Within r2SCAN with spin–orbit coupling + a Boltzmann size-effect model, ScPtGa (Pnma) (grain-boundary-free, perfectly rough surfaces (p = 0), orientationally averaged) (remark: not checked against measurements; its bulk resistivity comes from a calculation that missed its lab check) is found to have a thin-film resistivity at 295 K and 5 nm thickness of 53.5 μΩ cm, a thin-film resistivity at 295 K and 10 nm thickness of 44.0 μΩ cm, a thin-film resistivity at 295 K and 20 nm thickness of 39.3 μΩ cm and a thin-film resistivity at 295 K and 50 nm thickness of 36.6 μΩ cm.

Ni2AuSn4 (R-3m) ((0001) single crystal, in-plane transport perpendicular to [11-20], fully diffuse surface scattering (p = 0)) was studied in r2SCAN + a Boltzmann size-effect model (remark: not checked against measurements; its bulk resistivity comes from a calculation that missed its lab check), where its thin-film resistivity at 295 K and 5 nm thickness equals 17.3 μΩ cm, its thin-film resistivity at 295 K and 10 nm thickness equals 12.8 μΩ cm and its thin-film resistivity at 295 K and 20 nm thickness equals 10.3 μΩ cm.

Nb5B6 (Cmmm) (orientation average, monocrystalline, completely diffuse surface scattering, lattice constant a < b) was studied in PBEsol + a Boltzmann size-effect model (remark: not checked against measurements; its bulk resistivity comes from a calculation that missed its lab check), where its thin-film resistivity at 295 K and 5 nm thickness equals 23.0 μΩ cm, its thin-film resistivity at 295 K and 10 nm thickness equals 17.2 μΩ cm, its thin-film resistivity at 295 K and 20 nm thickness equals 14.1 μΩ cm and its thin-film resistivity at 295 K and 50 nm thickness equals 12.3 μΩ cm.

LiRh3 (Imm2) ((101) single crystal, in-plane transport perpendicular to [11-1], fully diffuse surface scattering (p = 0)) was studied in r2SCAN + a Boltzmann size-effect model (remark: not checked against measurements; its bulk resistivity comes from a calculation that missed its lab check), where its thin-film resistivity at 295 K and 5 nm thickness equals 20.3 μΩ cm, its thin-film resistivity at 295 K and 10 nm thickness equals 16.9 μΩ cm and its thin-film resistivity at 295 K and 20 nm thickness equals 14.9 μΩ cm.